Simulation summary

the bcc W(110) / 2 atomic planes of rock-salt TiN(001) / bcc W(110) junction, listed from the bottom up, matched at 15:12:15 surface cells, strained by up to 2.2%, each crystal's close-packed rows turned from the last one's by 8° then 8° by PBEsol + SOC + Landauer transport (remark: the same calculation in r2SCAN missed its lab check on sharp joins of pure metals; an idealized interface) => area-specific resistance 2.37 fΩ m², mean electron reflection probability 64.0 %, Landauer–Büttiker conductance per unit area 0.2698 ×10¹⁵ S/m²
the (10-15) twin boundary in WC-type MoP by PBEsol + Landauer transport (remark: the same calculation in r2SCAN missed its lab check on pure metals' clean boundaries; a lower structure may exist) => area-specific resistance 1.73 fΩ m², mean electron reflection probability 56.5 %, Landauer–Büttiker conductance per unit area 0.3258 ×10¹⁵ S/m²
the asymmetric 52.2° grain boundary (5 -11 3)/(-5 -9 7) (Σ31) in CsCl-type RuAl by LAK + Landauer transport (remark: the same calculation in r2SCAN missed its lab check on pure metals' clean boundaries; a lower structure may exist; without spin, though a magnetic state lies lower) => area-specific resistance 1.79 fΩ m², mean electron reflectivity seen from the (5 -11 3) grain 70.3 %, mean electron reflectivity seen from the (-5 -9 7) grain 71.2 %, Landauer–Büttiker conductance per unit area 0.3956 ×10¹⁵ S/m²
D022 Al3Nb(112) / 4 atomic planes of hcp Ru(0001) / D022 Al3Nb(112) junction, listed from the bottom up, matched at 3:13:3 surface cells, strained by up to 2.7%, each crystal's close-packed rows turned from the last one's by 19° then 19°, the two leads aligned by r²SCAN + Landauer transport (remark: this method missed its lab check on sharp joins of pure metals; an idealized interface; sensitive to the cell, as the crystal has few channels) => area-specific resistance 10.1 fΩ m², mean electron reflection probability 49.5 %, Landauer–Büttiker conductance per unit area 0.04908 ×10¹⁵ S/m²
Σ77 (8-23)[11-2] symmetric tilt grain boundary in CsCl-type NiAl by PBEsol + Landauer transport (remark: the same calculation in r2SCAN missed its lab check on pure metals' clean boundaries) => area-specific resistance 0.528 fΩ m², mean electron reflection probability 35.0 %, Landauer–Büttiker conductance per unit area 0.6627 ×10¹⁵ S/m²
(210) twin boundary in C54 TiSi2, with a the shortest axis and c the longest by PBEsol + Landauer transport (remark: the same calculation in r2SCAN missed its lab check on pure metals' clean boundaries) => area-specific resistance 2.22 fΩ m², mean electron reflection probability 59.6 %, Landauer–Büttiker conductance per unit area 0.2683 ×10¹⁵ S/m²
the Σ83 (119)[1-10] symmetric tilt grain boundary in fcc Cu by PBEsol + Landauer transport (remark: the same calculation in r2SCAN missed its lab check; may depend on the cell's size) => area-specific resistance 0.110 fΩ m², mean electron reflection probability 11.0 %, Landauer–Büttiker conductance per unit area 1.000 ×10¹⁵ S/m²
(116)[1-10] symmetric tilt grain boundary in C11b WSi2 by PBEsol + SOC + Landauer transport (remark: the same calculation in r2SCAN missed its lab check on pure metals' clean boundaries; sensitive to the cell, as the crystal has few channels) => area-specific resistance 3.89 fΩ m², mean electron reflection probability 38.8 %, Landauer–Büttiker conductance per unit area 0.09970 ×10¹⁵ S/m²
(211) twin interface in C11b MoSi2 by PBEsol + Landauer transport (remark: the same calculation in r2SCAN missed its lab check on pure metals' clean boundaries; sensitive to the cell, as the crystal has few channels) => area-specific resistance 9.53 fΩ m², mean electron reflection probability 55.0 %, Landauer–Büttiker conductance per unit area 0.05771 ×10¹⁵ S/m²
the hcp Ru(0001) / D019 Al3Y(0001) junction, listed from the bottom up, matched at 16:3 surface cells, strained by up to 0.4%, each crystal's close-packed rows turned from the last one's by 30° by r²SCAN + Landauer transport (remark: this method missed its lab check on sharp joins of pure metals; an idealized interface) => area-specific resistance 1.71 fΩ m², R̄ (incident from bottom Ru) 79.1 %, R̄ for electrons incident from the upper Al3Y 39.3 %, Landauer–Büttiker conductance per unit area 0.3453 ×10¹⁵ S/m²
Σ13 (320)[001] symmetric tilt grain boundary in fluorite CoSi2 by PBEsol + Landauer transport (remark: the same calculation in r2SCAN missed its lab check on pure metals' clean boundaries; a lower structure may exist; may depend on the cell's size; its magnetic state is unsure) => area-specific resistance 2.07 fΩ m², mean electron reflection probability 62.6 %, Landauer–Büttiker conductance per unit area 0.3023 ×10¹⁵ S/m²
fcc rhodium (111) junction with a 11-atomic-plane N-terminated rock-salt TiN(111) liner, listed from the bottom up, matched at 9:7:9 surface cells, strained by up to 1.2%, each crystal's close-packed rows turned from the last one's by 19° then 19°, the two leads twinned by LAK + Landauer transport (remark: the same calculation in r2SCAN missed its lab check on sharp joins of pure metals; an idealized interface) => area-specific resistance 2.48 fΩ m², mean electron reflection probability 84.8 %, Landauer–Büttiker conductance per unit area 0.3411 ×10¹⁵ S/m²
Ru(0001)/a-TaN/Ru(0001) sandwich with a roughly 10 Å melt-quenched TaN layer between hcp Ru electrodes, the lowest in energy of 3 small samples, listed from the bottom up, close-packed rows parallel by PBEsol + Landauer transport (remark: the same calculation in r2SCAN missed its lab check on sharp joins of pure metals; a learned potential made the glass) => area-specific resistance 4.38 fΩ m², mean electron reflection probability 88.1 %, Landauer–Büttiker conductance per unit area 0.2008 ×10¹⁵ S/m²
body-centred cubic W(110) / B / body-centred cubic W(110) stack with B at 3.5 × 10¹⁴ cm⁻², listed from the bottom up, close-packed rows parallel by PBEsol + Landauer transport (remark: the same calculation in r2SCAN missed its lab check on sharp joins of pure metals; an idealized interface) => area-specific resistance 0.417 fΩ m², mean electron reflection probability 27.1 %, Landauer–Büttiker conductance per unit area 0.6492 ×10¹⁵ S/m²
asymmetric 21.8° tilt grain boundary about [0001], (5 -8 3 0)/(1 -1 0 0) in hcp Ru by LAK + Landauer transport (remark: the same calculation in r2SCAN missed its lab check) => area-specific resistance 0.726 fΩ m², mean electron reflectivity seen from the (5 -8 3 0) grain 52.0 %, mean electron reflectivity seen from the (1 -1 0 0) grain 50.2 %, Landauer–Büttiker conductance per unit area 0.7034 ×10¹⁵ S/m²
Σ53 (950)[001] symmetric tilt grain boundary in bcc Mo by PBEsol + Landauer transport (remark: the same calculation in r2SCAN missed its lab check) => area-specific resistance 0.785 fΩ m², mean electron reflection probability 49.4 %, Landauer–Büttiker conductance per unit area 0.6292 ×10¹⁵ S/m²